Computed values

1. H-covered Ge(001)-2×1, reaction Si3H8(g) + H* → Si2H5* + SiH4(g) (exchange with a surface group; the molecule's Si atom gives one of its own H atoms to the leaving group, and takes the surface's) at a surface Sn atom next to Ge, 2.56 nm² cell: ωB97M-V//r2SCAN+rVV10 (remark: not checked against measurements; a lower path may exist) activation barrier relative to the adsorbed state 1.75 eV, transition-state energy relative to the separated reactants 1.14 eV, E$_a$,rev (from adsorbed products) 2.02 eV, overall energy barrier including desorption (largest rise from any state to a later one) 1.75 eV
2. Ge(001)-(2×1) with all other surface sites capped by Cl, reaction C2H4(g) → C2H4* (addition to dangling bonds; one C atom bonds to each site) at the two atoms of one dimer (bare Ge and bare Ge), A = 2.56 nm² per surface cell: rev-vdW-DF2//r2SCAN+rVV10 (remark: r2SCAN+rVV10 missed its lab check on barriers) activation barrier relative to the adsorbed state 0.32 eV, transition-state energy relative to the separated reactants -0.64 eV, ΔE‡_rev 0.68 eV